Calculated properties

We ran r2SCAN+rVV10 with HSE06 band edges on Cmcm BaZnOS(010) on Fd-3m Si(111), fit 2 and found that its VBO (BaZnOS relative to Si) is -2.18 eV and its CBO (BaZnOS relative to Si) is 0.0872 eV.
When Fm-3m ZrC(100) on P-3m1 Nd2O3(0001) is calculated with r2SCAN+rVV10, the closest atomic contact across the interface is 2.19 Å and the dipole potential step across the interface is 0.267 eV.
When I4/mmm Li2CN2(101) on R-3m MgCN2(01-12) is calculated with r2SCAN+rVV10, the work of interfacial separation is 0.587 J/m2, the closest atomic contact across the interface is 1.97 Å and the dipole potential step across the interface is -0.887 eV.
When Pm-3m ThTe(100) on Ia-3d Y3Al5O12(100) is calculated with r2SCAN+rVV10 (remark: this method failed a lab check: work of separation), the work of interfacial separation is 2.30 J/m2.
When Fm3̄m Ag (110)/Fm3̄m GeTe (110), fit 4 is calculated with r2SCAN+rVV10 (remark: this method failed a lab check: work of separation), the work of interfacial separation is 1.28 J/m2.
When Pm-3m YbIn(110) on Fm-3m ZrO2(110) is calculated with r2SCAN+rVV10 with HSE06 band edges (remark: this method failed a lab check: a barrier's change between two metals on one substrate), the n-SBH is 0.925 eV and the p-SBH is 4.07 eV.
We ran r2SCAN+rVV10 on Pm3̄n Mo₃Ga (110)/P3₁21 GeO₂ (101̄1) (remark: this method failed a lab check: work of separation) and found that its work of interfacial separation is 2.94 J/m2.
We ran r2SCAN+rVV10 with HSE06 band edges on F4̄3m ZnTe (111)B grown on P3̄m1 CaCd₂As₂ (0001) and found that its VBO (ZnTe relative to CaCd₂As₂) is -1.03 eV and its CBO (ZnTe relative to CaCd₂As₂) is 0.103 eV.
When a Zn₀.₃₇₅Cd₀.₆₂₅Se/Cd₀.₅₆₂₅Mg₀.₄₃₇₅S₀.₉₃₇₅Te₀.₀₆₂₅ heterostructure on a (001) Zn₀.₆₂₅Cd₀.₃₇₅Se substrate is calculated with HSE06 with spin–orbit coupling, the CBO (Cd₀.₅₆₂₅Mg₀.₄₃₇₅S₀.₉₃₇₅Te₀.₀₆₂₅ relative to Zn₀.₃₇₅Cd₀.₆₂₅Se) is 0.340 eV, the VBO (Zn₀.₃₇₅Cd₀.₆₂₅Se relative to Cd₀.₅₆₂₅Mg₀.₄₃₇₅S₀.₉₃₇₅Te₀.₀₆₂₅) is 0.612 eV, the calculated energy gap of Zn₀.₃₇₅Cd₀.₆₂₅Se is 1.60 eV and the calculated energy gap of Cd₀.₅₆₂₅Mg₀.₄₃₇₅S₀.₉₃₇₅Te₀.₀₆₂₅ is 2.55 eV.
We ran r2SCAN+rVV10 with HSE06 band edges on Pm3̄m CsCl (100) grown on I4̄2d CuInS₂ (110) and found that its VBO (CsCl relative to CuInS₂) is -2.60 eV and its CBO (CsCl relative to CuInS₂) is 2.80 eV.
We ran r2SCAN+rVV10 on Fm3̄m Ir₂P (111)/P6₃/mmc Ti₃Al (0001) and found that its work of interfacial separation is 4.63 J/m2, its closest atomic contact across the interface is 2.37 Å and its interfacial contact potential is 0.616 eV.
When R-3c Zr3O(0001) on P63/mmc WS2(0001) is calculated with r2SCAN+rVV10, the closest atomic contact across the interface is 2.56 Å and the dipole potential step across the interface is -0.152 eV.
When Cmc21 ZrGeTe4(010) on Fm-3m Li3Sb(110) is calculated with r2SCAN+rVV10 with HSE06 band edges, the VBO (ZrGeTe₄ relative to Li₃Sb) is -0.268 eV and the CBO (ZrGeTe₄ relative to Li₃Sb) is -0.658 eV.
When Fm3̄m Al (100)/I23 Bi₁₂SiO₂₀ (100) is calculated with r2SCAN+rVV10 with HSE06 band edges (remark: this method failed a lab check: a barrier's change between two metals on one substrate), the n-SBH is 0.411 eV and the p-SBH is 2.96 eV.
We ran r2SCAN+rVV10 with HSE06 band edges on Cmcm BaCu₄S₃ (010) grown on Fd3̄m Si (100), fit 2 and found that its VBO (BaCu₄S₃ relative to Si) is -0.0469 eV and its CBO (BaCu₄S₃ relative to Si) is -0.296 eV.
When R-3m CuCrO2(1-102) on C2/m Ga2O3(100) is calculated with r2SCAN+rVV10, the work of interfacial separation is 1.97 J/m2, the closest atomic contact across the interface is 1.94 Å and the dipole potential step across the interface is -0.0699 eV.
We ran r2SCAN+rVV10 on P2₁/m ZrSe₃ (001)/P1̄ CaGe₂O₅ (101̄) and found that its work of interfacial separation is 0.371 J/m2, its closest atomic contact across the interface is 2.86 Å and its dipole potential step across the interface is -0.0272 eV.
We ran r2SCAN+rVV10 on Fm3̄m LaBi (100)/R3m MoS₂ (0001) (remark: this method failed a lab check: work of separation) and found that its work of interfacial separation is 0.520 J/m2.
When I4₁md TaP (101)/F4̄3m BeTe (100), fit 2 is calculated with r2SCAN+rVV10, the closest atomic contact across the interface is 2.00 Å and the dipole potential step across the interface is -1.00 eV.
When P4/mmm FePt (001)/Pnma Ba₃GeO (010) is calculated with r2SCAN+rVV10 (remark: this method failed a lab check: work of separation), the work of interfacial separation is 1.39 J/m2.
We ran r2SCAN+rVV10 on P6₃/mcm Sc₅Si₃ (101̄0)/Ia3̄ La₂O₃ (110) (remark: this method failed a lab check: work of separation) and found that its work of interfacial separation is 1.83 J/m2.
When Pnma Ni3B(011) on C2/m AlNbO4(110) is calculated with r2SCAN+rVV10 with HSE06 band edges (remark: this method failed a lab check: a barrier's change between two metals on one substrate), the n-SBH is 1.50 eV and the p-SBH is 3.61 eV.
We ran r2SCAN+rVV10 on P3̄m1 SrMg₂As₂ (101̄1)/I4̄2d CuInSe₂ (101) and found that its work of interfacial separation is 0.590 J/m2, its closest atomic contact across the interface is 2.33 Å and its dipole potential step across the interface is -0.917 eV.
When F4̄3m SiC (110)/I4̄2d AgAlTe₂ (110) is calculated with r2SCAN+rVV10, the work of interfacial separation is 1.30 J/m2, the closest atomic contact across the interface is 1.99 Å and the dipole potential step across the interface is 0.365 eV.